Simulation summary

Ga-site-doped InGaZnO4 (R3m, Sc/(Sc + Ga) = 6.25 at.%, N_Sc = 7.7×10²⁰ cm⁻³) (crystalline, Ga and Zn in distinct layers, ordered neutral dopants, lattice constants fixed at pristine r2SCAN values, SOC neglected) was studied in LAK on r²SCAN geometries (remark: not checked against measurements), where its calculated band gap of the undoped host equals 1.978 eV and its calculated gap between the doped cell's filled and empty bands (at the sampled k-points) equals 2.052 eV.
The ligand transfer F* + BFCl2 → Cl* + BF2Cl, which hands Cl to a top Li atom (originally bonded to 5 F) on LiF(100) facet (cell area 1.18 nm²) was studied in HSE06-D3(BJ)//r²SCAN+rVV10 (remark: r2SCAN+rVV10 missed its lab check on barriers; a higher saddle may lie on the way; a lower path may exist; the saddle covers only a later part of the step; the saddle covers only part of the step), where its reverse barrier (from the adsorbed products) equals 0.32 eV.
An O atom (bonded to 2 Ga and 1 Zn; 3.60 Å from the defect) at interstitial H (charge -1; as a hydroxyl; nearest metals Ga at 2.4 Å, In at 2.7 Å, Ga at 3.0 Å, Ga at 3.3 Å and Ga at 3.4 Å) in amorphous In-Ga-Zn oxide (In:Ga:Zn = 1:4:1) was studied in LAK on r²SCAN geometries (remark: such values missed their lab check; a learned potential made the glass; metals trap two of the electrons, and in HSE06 such forms are almost never as stable as charge +1; includes a lasting rearrangement of the glass), where its quadrupole coupling C_Q of ¹⁷O equals 3.10 MHz.
Within r²SCAN with HSE06 band edges, Pd on Al's site in InAl7N8 (Cm) (an ordered alloy, on the 2a site with 4 N neighbours at a mean 1.91 Å) (remark: such peaks were too low in GaN) is found to have an emission peak if radiative (hole capture at charge -1) of 1.94 eV.
Within binary-encounter-Bethe (BEB) theory on G0W0 levels//ωB97X-D3(BJ), gaseous Ge(NMe2)2 (name: bis(dimethylamido)germanium) (remark: this method missed its lab check) is found to have a peak total electron-impact ionization cross section of 21.3 Å².
Within r²SCAN-D4/SMD//B3LYP-D4, the wet-etch step in which aqueous OH⁻ breaks the Si-Ge bond of the SiGe cluster model SiH2(GeH3)-GeH3 (plus 6 explicit H2O, etchant conc. 1 M, proceeding associatively) (remark: this method missed its lab check) is found to have a Gibbs energy of the reactant complex relative to the separated reactants (25 °C) of 29.4 kJ/mol, a Gibbs energy of the first transition state relative to the separated reactants (Si-O forms, 25 °C) of 54.6 kJ/mol, a Gibbs energy of the first intermediate relative to the separated reactants (adduct, 25 °C) of 28.1 kJ/mol, a Gibbs energy of the second transition state relative to the separated reactants (Si-Ge breaks, 25 °C) of 54.2 kJ/mol, a Gibbs energy of the second intermediate relative to the separated reactants (with the bond broken and a new group on the center, 25 °C) of 18.9 kJ/mol and a Gibbs energy of the third transition state relative to the separated reactants (H transfer, 25 °C) of 16.4 kJ/mol.
Within PBEsol ΔSCF on r²SCAN+rVV10 geometries, an F atom (bonded to Ta, and to Ir of the surface; one of 2 alike) of intact adsorbed TaF5 on Ir(111)-(2×2) with 0.25 ML of O in fcc sites (coverage 0.98 × 10¹⁴ cm⁻²) (remark: not checked against measurements; a bond of the surface opens) is found to have a core-level F 1s binding-energy shift (relative to F bonded to Ta in gaseous TaF5, a mean over 5 such atoms, after adding the adsorbate-free surface's work function) of -3.66 eV.
The band of the Al-O stretch of OH bonded to two Al (one mode per cell) at the reacting site after the step O-H* + SiMe2(NMe2)2 → O-SiMe2(NMe2)* + HNMe2 on surface-hydroxylated α-Al2O3(0001) with bridge-bonded OH at an areal density of 15.3 nm⁻² (simulation cell of 1.4 nm²) was studied in DFT-PBEsol (remark: not checked against measurements; the product may have lower forms; less sure, as it couples to atoms that were held), where its infrared intensity (per cell, field normal to the surface) equals 29 km/mol.
perovskite-phase BaTiO3 with La occupying 4 of the Ba sites and Sc occupying 4 of the Ti sites in 8 formula units (one SQS, relaxed to zero stress, SG Cc, axes pseudocubic with a ≤ b ≤ c, single-domain state at 0 K, constant-strain) was studied in r²SCAN+rVV10 with PBEsol's Born charges and ε∞ (remark: this method missed its lab check; the cell is polar, so this may be a frozen ferroelectric's response), where its permittivity between fields of ±1 MV/cm (along b) equals 53.0, its polarization induced by 1 MV/cm (along b, in the stiffer sense) equals 4.13 μC/cm², its energy density stored at 1 MV/cm (along b, in the stiffer sense) equals 2.02 J/cm³, its polarization induced by 1 MV/cm (along b, in the softer sense) equals 5.07 μC/cm² and its energy density stored at 1 MV/cm (along b, in the softer sense) equals 2.69 J/cm³.
Within harmonic transition-state theory on rev-vdW-DF2, the dissociation of adsorbed CoF2 into adsorbed CoF and F on the Co/Si-terminated CoSi2(110) surface (remark: this method missed its lab check on barriers) is found to have a log10 of the forward rate constant in s⁻¹ (200 °C) of 8.5, a log10 of the forward rate constant in s⁻¹ (300 °C) of 9.4, a log10 of the forward rate constant in s⁻¹ (400 °C) of 10.0 and a log10 of the backward rate constant in s⁻¹ (300 °C, per site at unit coverages) of -0.3.
An O atom (neighbours Ga at 1.87 Å (which has 5 O), Ga at 1.89 Å (4 O), In at 2.26 Å (6 O); 4.05 Å from the defect) at an O vacancy holding one H (charge 0; as H on metal; the missing O was bonded to 1 In and 2 Ga; nearest metals Ga at 1.9 Å, In at 2.2 Å, Ga at 2.3 Å, Ga at 3.1 Å and Ga at 3.5 Å) in amorphous In-Ga oxide (In:Ga = 1:5) was studied in DFT-r2SCAN (remark: not checked against measurements; a learned potential made the glass; this form is never the stable one in HSE06), where its isotropic ¹⁷O hyperfine coupling equals -52.7 MHz, its principal ¹⁷O hyperfine value (smallest in size) equals -43.1 MHz, its principal ¹⁷O hyperfine value (middle in size) equals -43.3 MHz and its principal ¹⁷O hyperfine value (largest in size) equals -71.6 MHz.
Within rev-vdW-DF2, the reaction CH3CHI* → CH2CHI* + H* on Pt(111) is found to have a C-H distance in the transition state (breaking bond) of 1.54 Å, a magnitude of the transition state's imaginary frequency (rigid slab) of 815 cm-1, a net Bader charge on the adsorbate in the transition state of 0.30 e and a zero-point correction to the forward barrier of -0.14 eV.
An O atom (of a hydroxyl; neighbours Zn at 1.96 Å (which has 4 O), Zn at 1.96 Å (4 O), Zn at 2.19 Å (5 O); H at 0.978 Å; 0.98 Å from the defect) at interstitial H (charge +1; as a hydroxyl; nearest metals Zn at 2.4 Å, Zn at 2.5 Å, Zn at 2.5 Å, In at 2.6 Å and In at 3.0 Å) in amorphous In-Ga-Zn-O (In:Ga:Zn = 2:1:2) (broadening width 1 eV, energies corrected to reproduce the experimental peak in ZnO) was studied in r²SCAN with a full core hole (remark: not checked against measurements; a learned potential made the glass; includes a lasting rearrangement of the glass), where its peak cross-section of the O K-edge absorption (1st of 3 peaks) equals 1.38 Mb, its peak cross-section of the O K-edge absorption (2nd of 3 peaks) equals 1.39 Mb and its peak cross-section of the O K-edge absorption (3rd of 3 peaks) equals 0.48 Mb.
Within PBEsol on HSE06 geometries, iron substituting for germanium in argutite (GeO2) (charge -1, spin 5/2, about D2h symmetry, nucleus: Ge with 6 O at 1.83 to 1.92 Å, 3.44 Å from the atom with the most spin, mean of 4 alike) (remark: the isotropic part lacks core polarization) is found to have an isotropic ⁷³Ge hyperfine coupling a of -1.69 MHz and an axial ⁷³Ge hyperfine coupling b (A∥ = a + 2b) of -0.10 MHz.
Within DFT-r2SCAN, ZnTe (F-43m) at a substitutional Cl doping level of 2.8×10²⁰ cm⁻³ (Te-site dopant fraction x = 1.56%) (non-SOC calculation, ordered array of charge-neutral dopants, undoped r2SCAN+rVV10 cell parameters) (remark: not checked against measurements) is found to have a number of free electrons per dopant of 1.
Within HSE06 on r²SCAN geometries, a Ga atom (bonded to 4 O; 3.70 Å from the defect) at an O vacancy with one H 2.6 Å away (charge -1; as H on metal; the missing O was bonded to 3 In; the metals nearest to the vacant site are In at 1.7 Å, In at 1.8 Å, In at 2.3 Å, In at 3.1 Å and Ga at 3.4 Å) in amorphous In-Ga-Zn-O (In:Ga:Zn = 2:1:1) (remark: such values missed their lab check; a learned potential made the glass; it may ionize in a larger cell; metals trap two of the electrons, and in HSE06 such forms are almost never as stable as charge +1) is found to have a quadrupole coupling C_Q of ⁷¹Ga of 22.5 MHz.
Within DFT-HSE06, an O vacancy with added F near the HfO2/Si(001) interface (1.1 Å into amorphous HfO2 from interface 1, the upper Si(001) face against HfO2) (remark: one site in one model) is found to have a net spin moment (charge state 0) of 1 μB, a length of the F atom's shortest bond, to Hf (charge state 0) of 2.105 Å, an intrinsic atomic orbital (IAO) charge of the F atom (charge state 0) of -0.52 e and a largest Hirshfeld spin of one atom, on Si (charge state 0) of 0.49 μB.
Within binary-encounter-Bethe (BEB) theory on G0W0 levels//ωB97X-D3(BJ), gaseous Te(vinyl)Cl (name: chloro(vinyl)tellurium) (remark: not checked against measurements) is found to have an electron energy at the peak of the ionization cross section of 62 eV.
The calcium-phosphorus pair (Ca_Ga–P_N) in wurtzite GaN (No. 186) (total magnetic moment 1 μB for q = 0 and 0 μB for q = -1) was studied in DFT-HSE06 (remark: the pair isn't bound at some charges; such energies were too low in their lab check), where its vertical emission energy if radiative (electron capture at charge 0) equals 1.54 eV, its vertical photoionization energy (electron release from charge -1) equals 2.63 eV, its vertical emission energy if radiative (hole capture at charge -1) equals 0.59 eV and its vertical photoionization energy (hole release from charge 0) equals 1.67 eV.
wurtzite ZnO with Ge on 2.08% of the cation sites and compensating vacancies on 2.08% of the cation sites (stress-free, one quasi-random Zn46GeO48 cell) was studied in r²SCAN+rVV10 (remark: not checked against measurements), where its lattice constant a equals 3.227 Å and its lattice constant c equals 5.192 Å.
Carbon substituting for zirconium in polar orthorhombic ZrO2 was studied in DD-RSH-CAM (remark: the carriers may be the host's own; a charge may not be stable; a further charge may be stable), where its highest stable charge equals 3 e.
Within ωB97M-V//ωB97X-D3(BJ), the gas-phase dissociation Sc(OH)(OEt)2⁺ → Sc(OEt)2⁺ + OH (remark: not checked against measurements) is found to have a dissociation energy at 0 K of 2.17 eV.
the reaction Al(N(CH3)2)3* → Al(N(CH3)2)2* + N(CH3)2* on Al/Sc-terminated Al3Sc(111) precovered with 2.0 (MeCp) per nm² (A = 2.03 nm²) was studied in harmonic transition-state theory on rev-vdW-DF2 (remark: this method missed its lab check on clean surfaces' barriers; the surface itself rearranges; may be too fast, as any rise to the separated fragments isn't counted), where its log10 of the forward rate constant in s⁻¹ (200 °C) equals 7.7, its log10 of the forward rate constant in s⁻¹ (300 °C) equals 8.6, its log10 of the forward rate constant in s⁻¹ (400 °C) equals 9.3 and its log10 of the reaction probability per collision from the gas (300 °C, if the layer doesn't block it) equals 0.0.
Within r²SCAN+rVV10, the etch step (*Si)GeCl3 → *SiCl + GeCl2(g) (GeCl2 leaving; once the site has reacted with 2 Cl2) on Si0.5Ge0.5(100)-(2×1), with one Cl on each dimer atom (at the Ge that starts bonded to Cl at 2.18, Cl at 2.18, Cl at 2.20, Cl at 2.77 and Si at 2.53 Å, whose 2.18 Å bond breaks, whose 2.53 Å bond breaks, 1.22 nm² cell) (remark: includes the strain of a crowded layer; may include the relief of strain in an etched pit; one random arrangement of the alloy; other bonds change too) is found to have a zero-point correction to the reaction energy (to the separated products) of -0.03 eV.
the aqueous cleavage of the Ga-Sb bond of GaCl2(H2O)-SbH2 (a cluster model of GaSb) by H3PO4 (3 further explicit waters, etchant at 1 mol/L, a path on which the metal first binds the new group) was studied in ωB97M-V/C-PCM//B3LYP-D4 (remark: this method missed its lab check; the change with temperature is unreliable; the metal has fewer neighbors than in many solids, so may react far more easily than its film; the metal may hold too few waters; ωB97M-V's barriers on metals are below measured ones), where its log10 of the Eyring rate per bond in s⁻¹ (80 °C, 1 mol/L of etchant) equals -2.6 and its log10 of the Eyring rate per bond in s⁻¹ (160 °C, 1 mol/L of etchant) equals -0.8.
solid Dy(C5Me5)2(C5HMe4) (C5HMe4 has SMILES Cc1c(C)c(C)[cH-]c1C) (crystal of discrete molecules packed in P-1, 4 f.u. in the primitive cell) was studied in r²SCAN+rVV10//rev-vdW-DF2 (remark: the same calculation in rev-vdW-DF2 missed its lab check on differences between like compounds), where its static sublimation energy (no vibrations) equals 166.3 kJ/mol and its sublimation enthalpy at 298 K (estimated as the static energy minus 2RT) equals 161.4 kJ/mol.
Within ωB97X-D3(BJ), gaseous Mg(OH)(acac) (name: (acetylacetonato)(hydroxo)magnesium) is found to have a shortest Mg-O distance (center to ligand) of 1.784 Å, a longest Mg-O distance (center to ligand) of 1.937 Å, a smallest O-Mg-O angle of 93 degrees and a largest O-Mg-O angle of 136 degrees.
the bimolecular gas-phase exchange WBr5 + GeH4 → WHBr4 + GeH3Br was studied in transition-state theory with Eckart tunneling on PBE0-D3(BJ)//ωB97X-D3(BJ) (remark: not checked against measurements; strong spin-orbit coupling is left out), where its log10 of the rate constant in cm³ molecule⁻¹ s⁻¹ (100 °C, high-pressure limit) equals -22.1, its log10 of the rate constant in cm³ molecule⁻¹ s⁻¹ (200 °C, high-pressure limit) equals -20.4, its log10 of the rate constant in cm³ molecule⁻¹ s⁻¹ (300 °C, high-pressure limit) equals -19.2 and its log10 of the rate constant in cm³ molecule⁻¹ s⁻¹ (400 °C, high-pressure limit) equals -18.4.
Manganese substituting for indium in rhombohedral ZnInGaO4 (No. 160) (ordered cell, 1 × 10²⁰ defects per cm³, each with charge +1 and 3 unpaired electrons, no phonon scattering by free carriers) was studied in r²SCAN + T-matrix and Boltzmann transport (remark: this method missed its lab check on dopants that give free carriers; the defect's scattering is probably a little low; leaves out scattering by the defect's spin or reorientation; the change in the bonds probably reaches beyond the atoms calculated; the real, disordered material conducts heat much less well), where its mean phonon-defect scattering rate from the force-constant change alone (0.5 THz) equals 0.0080 ns⁻¹, its mean phonon-defect scattering rate from the force-constant change alone (1 THz) equals 0.12 ns⁻¹, its mean phonon-defect scattering rate from the force-constant change alone (1.5 THz) equals 0.72 ns⁻¹, its mean phonon-defect scattering rate from the force-constant change alone (2 THz) equals 2.4 ns⁻¹, its mean phonon-defect scattering rate from the force-constant change alone (3 THz) equals 39 ns⁻¹ and its mean phonon-defect scattering rate from the force-constant change alone (4 THz) equals 34 ns⁻¹.
V_O+H near the interface of the HfO2/SiO2/Si(001) stack (model 2) (0.8 Å into amorphous SiO2 from interface 1, the upper Si(001) face against SiO2) was studied in HISS (remark: one site in one model; the passivant doesn't stay bonded at the defect; includes a wider rearrangement of the stack; not checked against measurements), where its binding energy (positive if bound) relative to a free H atom (charge 0 before and after) equals 0.89 eV.
Within LAK on r²SCAN geometries, ZnSe (F-43m) with P on 6.25% of the Se sites (1.4×10²¹ cm⁻³) (periodic array of neutral dopants, at the undoped r2SCAN lattice, no spin-orbit coupling) (remark: not checked against measurements) is found to have a dopant scattering potential for holes (rms matrix element times cell volume, between states 0.78 Å⁻¹ apart and 0.21 eV from the band edge) of 100 eV Å³.
The reaction Hf(acac)2* + 2 F* → Hf vacancy + HfF2(acac)2(g) at a top Hf atom (originally bonded to 6 F) on amorphous-phase HfOF2 (cell area 1.39 nm²) was studied in r²SCAN+rVV10 (remark: not checked against measurements; a state may be metastable; one site of one small amorphous model), where its desorption energy of the etch product equals 3.35 eV.